aqueous conversion of [FeF2(OH)(H2O)3] (distorted octahedral, sextet) to [FeF2(OH)(H2O)2] (trigonal bipyramidal, sextet), balanced by liquid water by ωB97M-V/SMD//B3LYP-D4 with no outer waters (remark: not checked against measurements) -> standard free energy change ΔG° at 25 °C 0.8 kJ mol⁻¹
a-Si3N4 with 4.3 NH2/nm² and 4.3 NH/nm², reaction HCOOH → O2CH* + H* (by O-H scission, opening one of the surface's Si-N bonds), 1.16 nm² cell, gas at 10 Pa by transition-state theory on rev-vdW-DF2//r2SCAN+rVV10 (remark: this method missed its lab check on sticking probabilities; its edge-sharing tetrahedra may be unusually reactive; one patch of a glass that a learned potential made; the saddle may be that of another motion; the slab has a lower form; with estimated vibrations) -> log k (base 10, k in s⁻¹) for the surface reaction from the adsorbed state at 250 °C 9.5
Mo(110) with adsorbed CH3N(CH2)CH3 by rev-vdW-DF2 -> net atoms-in-molecules (AIM) charge of the adsorbate -0.45 e, work-function difference between the surface with and without the adsorbate, one adsorbate per 1.12 nm² -0.92 eV, highest harmonic vibrational frequency of the adsorbate 3029 cm⁻¹
D513 Ni2Al3(11-20) with one adsorbed F atom per cell, 135 Å² surface cell by LAK + Boltzmann transport (remark: the same calculation in r2SCAN missed its lab check on pure metals) -> 1 − p, with p the Fuchs specularity parameter (0 for specular reflection) 0.240, current-direction-averaged slope of film resistivity versus inverse thickness per surface, thick-film limit 7.59 μΩ cm nm, surface-scattering contribution to the resistivity–thickness product per surface, thick-film limit, current along [0001] 8.47 μΩ cm nm, surface-scattering contribution to the resistivity–thickness product per surface, thick-film limit, current along [1-100] 6.71 μΩ cm nm, effective diffuse-scattering area per defect 23.1 Å², Δ(ρd) at 1 defect/nm², relative to the clean surface 7.30 μΩ cm nm